First-principles data

carbon interstitial (C_i) in the vicinity of the SiO2–4H-SiC(11-20) interface, depth 0.7 Å in amorphous SiO2 measured from interface 2, bonds to 1 C and 1 O in the +2 charge state and to 1 O and 2 Si in the -2 state by HSE06 (remark: one site in one model) -> spin-only total magnetic moment of the supercell, charge state +1 1 μ_B, distance from the C atom to its nearest bonded neighbor, O, in the +1 charge state 1.181 angstrom, intrinsic atomic orbital charge, C atom, q = +1 0.24 e, Hirshfeld spin population of the most spin-polarized atom, O, charge state +1 0.35 μ_B
Ga dangling bond (backed by three N) with Si in place of the Ga near the interface of HfO2 on GaN(0001), 0.7 Å from the HfO2/Ga-face GaN(0001) interface (interface 1), on the GaN side by HSE06 (remark: one site in one model) -> spin-only total magnetic moment of the supercell, charge state +2 0.00 μ_B, distance from the Si atom to its nearest bonded neighbor, N, in the +2 charge state 1.700 angstrom, intrinsic atomic orbital charge, Si atom, q = +2 1.49 e
one C atom replacing Si in the vicinity of the Al2O3/4H-SiC(0001) interface, 4H-SiC(0001) Si face against Al2O3, interface 1, 4.2 Å into the 4H-SiC, 4 C nearest neighbours by HSE06 (remark: one site in one model) -> spin-only total magnetic moment of the supercell, charge state 0 0.00 μ_B, d_min of the C atom (bond to C, q = 0) 1.666 angstrom, intrinsic atomic orbital charge, C atom, q = 0 -0.76 e
V_O–2F complex near the interface of a-HfO2 on a-SiO2, 2.7 Å into the a-HfO2 from interface 1 by HSE06 (remark: one site in one model) -> spin-only total magnetic moment of the supercell, charge state +1 1 μ_B, Hirshfeld spin population of the most spin-polarized atom, O, charge state +1 0.71 μ_B
interstitial Na near the interface of SiO2 on Si3N4, 1.6 Å into the amorphous SiO2 from interface 2, bonded to 3 O at charge +1 by HSE06 (remark: one site in one model) -> spin-only total magnetic moment of the supercell, charge state +1 0.00 μ_B, distance from the Na atom to its nearest bonded neighbor, O, in the +1 charge state 2.384 angstrom, intrinsic atomic orbital charge, Na atom, q = +1 0.87 e
oxygen vacancy (V_O) close to the interface of SnO(001) with amorphous Al2O3, site in the amorphous Al2O3 film, 2.6 Å off interface 2, CN = 3 (Al) by HSE06+D3(BJ) (remark: one site in one model) -> spin-only total magnetic moment of the supercell, charge state +1 1 μ_B, shortest Al-Al distance across the vacancy in charge state +1 3.02 angstrom, Hirshfeld spin population of the most spin-polarized atom, Al, charge state +1 0.38 μ_B
H interstitial defect near the SiO2–GaN(1-100) interface, distance to interface 1 = 4.6 Å, in a-SiO2, CN(O) = 1 at q = +1, CN(Si) = 1 at q = -1 by HSE06 (remark: one site in one model) -> spin-only total magnetic moment of the supercell, charge state 0 1 μ_B, intrinsic atomic orbital charge, H atom, q = 0 0.01 e, Hirshfeld spin population of the most spin-polarized atom, H, charge state 0 0.87 μ_B
one N atom on free-standing monolayer 1H-WS2 with two S vacancies, one in each face and as close as they can be, at the transition state for passing through by r2SCAN+rVV10 (remark: bonds of the sheet break open) -> total spin magnetic moment 1 μ_B
H interstitial at Si3N4/polar GaN interfaces, 3.7 Å from interface 1 on the GaN side, Ga-polar GaN(0001)/Si3N4, bound to 1 N in the +1 charge state and 2 Ga in the -1 state by HSE06 (remark: one site in one model; the H stays a proton, with its electrons on the stack's own atoms) -> spin-only total magnetic moment of the supercell, charge state 0 1 μ_B, distance from the H atom to its nearest bonded neighbor, N, in the 0 charge state 1.036 angstrom, intrinsic atomic orbital charge, H atom, q = 0 0.21 e, Hirshfeld spin population of the most spin-polarized atom, Ga, charge state 0 0.30 μ_B
N on O's site near the interface of SiO2 on Si(001), 0.5 Å into the amorphous SiO2 from interface 2, at a site bonded to 2 Si by HSE06 (remark: one site in one model) -> spin-only total magnetic moment of the supercell, charge state +1 0.00 μ_B, distance from the N atom to its nearest bonded neighbor, Si, in the +1 charge state 1.791 angstrom, intrinsic atomic orbital charge, N atom, q = +1 -1.05 e
C on O's site with added H near the interface of amorphous SiO2 on β-Ga2O3(-201), 3.2 Å deep, β-Ga2O3 side of interface 1 by HSE06 (remark: one site in one model; the passivant doesn't stay bonded at the defect; its depth differs with its charge) -> spin-only total magnetic moment of the supercell, charge state +5 0.00 μ_B
regular Ge-Ge bond with added 2 H near the interface of nitrided GeO2 on Ge(001), 1.1 Å on the germanium side of interface no. 2 by HSE06 (remark: one site in one model; the passivant doesn't stay bonded at the defect; its depth differs with its charge) -> spin-only total magnetic moment of the supercell, charge state +2 0.00 μ_B